First-principles data

Task: estimate the HSE06 hybrid DFT result for Tm(NO3)3 (thulium nitrate) (space group P21/c) (remark: 4f levels left out).
Answer: computed least direct gap 5.35 eV

Q: What does r2SCAN meta-GGA give for Sc2AgAl3 (space group Fmmm)?
A: The states at the Fermi level is 0.60 per eV per atom.